| Crystal | System | Functional | Remark | Bader effective charge of aluminum in the ground state [e] | Bader charge on Al in the core-hole state, including the charge of the hole [e] |
|---|---|---|---|---|---|
| AlN(0001), with three F for every four top Al atoms | surface Al atom (bonded to 3 N, and to C of the adsorbate; 1.7 Å below the adsorbate-free surface's top heavy atom) beside intact adsorbed InMe3, coverage 1.00 per nm² | r2SCAN on r2SCAN+rVV10 geometries | the slab has an unscreened polarization field; partly dissociated, with a bond stretched by over 18%; at best metastable, as a reacted form is lower; a bond of the surface opens | 2.37 | 2.56 |